Crystal  Space group  Case  Method  Remark  Result  observed
Co4Ge3Sb6Te3  R-3, No. 148  -  r2SCAN  -  calculated band gap E_g 0.60 eV  -
CsScBr4  P2_1/c, No. 14  temperature: 300  Boltzmann equation in PET-MAD, on a structure that the potential relaxed and DFT didn't  -  off-diagonal fraction κ_OD/κ_L at room temperature (phonon Boltzmann transport, MLFF) 45.31 %; proportion of heat-carrying phonon scattering due to 4-phonon interactions at room temperature (Peierls-Boltzmann equation, machine-learning force field) 16.8 %; phonon mean free path at 50% cumulative lattice thermal conductivity at room temperature (BTE, machine-learning potential) 2.5 nm; κ_ph(300 K) along a from Boltzmann transport with a machine-learned force field 0.20 W m⁻¹ K⁻¹; phononic thermal conductivity κ_ph parallel to the crystallographic b axis at room temperature from the BTE with a machine learning potential (MLP) 0.44 W m⁻¹ K⁻¹; c-axis κ_lat at room temperature from Boltzmann transport with a machine-learned force field 0.18 W m⁻¹ K⁻¹  -
cubic BaZrO3  Pm-3m, No. 221  -  PBEsol  -  high-frequency dielectric constant 4.93; lowest Γ-point optical vibrational wavenumber 89 1/cm; frequency of the highest optical mode at the Γ point (LO–TO splitting included) 691 1/cm; mean polar phonon frequency 102 1/cm  electronic permittivity 4
TlCoAsO4  P2_1, No. 4  -  r²SCAN+U  the magnetic order is undecided  largest atom-resolved magnetic moment 2.52 Bohr magnetons; magnetization 0.00 T; energy of the lowest non-ferromagnetic order relative to the ferromagnetic state -1 meV per magnetic atom  -
Hf3Ge(2 1 0)  P4_2/n, No. 86  -  r2SCAN  -  workfunction 3.56 eV  -
strontianite (SrCO3)  Pnma  -  HSE06  -  calculated smallest direct gap 6.46 eV  -
HgTe7  P3_121, No. 152  -  r²SCAN+rVV10  -  magnetic moment 0.00 μB per atom  -
CaY4ReIr2AlH24  R3m, No. 160  -  Meep, on r²SCAN with the gap of HSE06  -  extinction ratio of the wire grid at 193 nm 34.2 dB; WGP transmission T (λ = 193 nm) 21 %  -
LaO(O2)  Cmcm, No. 63  -  r²SCAN+rVV10  -  volume 13.2 Å³ per atom  -
antiperovskite Sc3AlC  -  -  r2SCAN  -  magnetic moment 0.00 μB per atom  -
Ta5Nb2(11-20)  P6/mmm, No. 191  -  r2SCAN  -  workfunction 3.64 eV  -
Mg2ScS3  P-3m1  (01-14) surface  r²SCAN+rVV10  -  surface energy per unit area 0.71 J/m²  -
NbMo2Al  Cmmm, No. 65  -  r2SCAN  -  D_calc 8.13 g/cc; ΔE vs. competing phases 94 meV/atom; atomisation energy per atom 5.51 eV atom⁻¹; density of states at the Fermi energy 0.53 per eV per atom  -
RbO2  Immm, No. 71  -  HSE06+D3  the magnetic order is undecided  largest atom-resolved magnetic moment 0.30 Bohr magnetons; magnetization 0.00 T; energy of the lowest non-ferromagnetic order relative to the ferromagnetic state -0.6 meV per magnetic atom  -
NaGeVO5(1 0 -2)  P2_1/c, No. 14  -  r²SCAN+rVV10  -  surface energy per unit area 0.90 J/m²  -
Zr5SnTe2  I4/mcm  (111) surface  r²SCAN+rVV10  -  workfunction 3.89 eV  -
Hf3Zr4GeO16  P1, No. 1  -  HSE06  -  calculated band gap E_g 5.44 eV  -
Ba2ZnN2  I4/mmm, No. 139  -  r2SCAN  -  lattice thermal conductivity along the a axis at room temperature from the Boltzmann transport equation with r2SCAN 2.65 W m⁻¹ K⁻¹; κ_lat,b (300 K, BTE, r2SCAN) 2.65 W m⁻¹ K⁻¹; c-axis lattice thermal conductivity at room temperature from the Boltzmann transport equation with r2SCAN 3.27 W m⁻¹ K⁻¹; Λ at κ_cum/κ_L = 0.5 (r2SCAN phonon BTE, 300 K) 8.0 nm; lattice contribution to the thermal conductivity at room temperature (directional average, single isotope per element, r2SCAN + BTE) 2.88 W m⁻¹ K⁻¹; 4-phonon to total scattering rate ratio for heat-carrying modes (phonon BTE, r2SCAN, 300 K) 14.8 %  -
Na7Au9S8(1 0 -1)  C2, No. 5  -  PBEsol  -  surface energy per unit area 0.35 J/m²  -
ScOs  Pm-3m, No. 221  -  r2SCAN  -  D_calc 11.86 g/cc; atomisation energy per atom 6.42 eV atom⁻¹; density of states at the Fermi energy 1.133 per eV per atom  -
YSiBrF4  P2_1/m, No. 11  -  r²SCAN with independent particles and HSE06's gap, at 589 nm  -  birefringence at 589 nm (if below the direct band gap) 0.408; n at 589 nm (for ħω < direct E_g) 1.70  -
WFe2B2  P4/mbm, No. 127  -  r2SCAN  -  formation energy per atom -0.30 eV atom⁻¹  -
Ru2AlGe  Fm-3m, No. 225  -  Meep, on r²SCAN  -  contrast for dense lines and spaces on the mask 99.8 %; reticle-induced offset in best focus between two pitches 12.3 nm  -
Sr3AgHClF3  Imm2, No. 44  -  r2SCAN  -  calculated band gap E_g 1.36 eV  -
GaAlSb2  I-42d  -  r²SCAN+rVV10 with independent particles and G0W0's gap  -  spread in the absorption edge across light polarizations 0.03 eV; IPA optical dielectric constant 11.34; photovoltaic efficiency limit for an absorber thickness of 30 nm 10.3 %; absorption coefficient at 589 nm 3.44 per μm  -
BeAl2TiO6  Pnma  -  r2SCAN  -  magnetic moment 0.00 μB per atom  -
ScGa2RhO6(0 1 0)  Cm, No. 8  -  r2SCAN  -  surface energy per unit area 1.87 J/m²  -
Cd4Te3S  Pmm2, No. 25  -  r²SCAN+rVV10  -  formation energy per atom -0.56 eV atom⁻¹  -
ZnIn2S4  Fd-3m, No. 227  temperature: 300  Boltzmann equation in PET-MAD, on a structure that the potential relaxed and DFT didn't  -  off-diagonal fraction κ_OD/κ_L at room temperature (phonon Boltzmann transport, MLFF) 5.00 %; proportion of heat-carrying phonon scattering due to 4-phonon interactions at room temperature (Peierls-Boltzmann equation, machine-learning force field) 8.0 %; phonon mean free path at 50% cumulative lattice thermal conductivity at room temperature (BTE, machine-learning potential) 121.8 nm; κ_ph(300 K) along a from Boltzmann transport with a machine-learned force field 6.69 W m⁻¹ K⁻¹; phononic thermal conductivity κ_ph parallel to the crystallographic b axis at room temperature from the BTE with a machine learning potential (MLP) 6.69 W m⁻¹ K⁻¹; c-axis κ_lat at room temperature from Boltzmann transport with a machine-learned force field 6.69 W m⁻¹ K⁻¹  -
YB2C4(0 2 1)  Cmmm, No. 65  -  r2SCAN  -  surface energy per unit area 1.70 J/m²  -
Mn6TeO12  R-3, No. 148  -  HSE06  -  calculated smallest direct gap 3.34 eV; D_calc 5.39 g/cc; ΔE vs. competing phases 27 meV/atom  -
Li5V3O8  C2/m, No. 12  -  r²SCAN+U  -  volume 8.5 Å³ per atom  -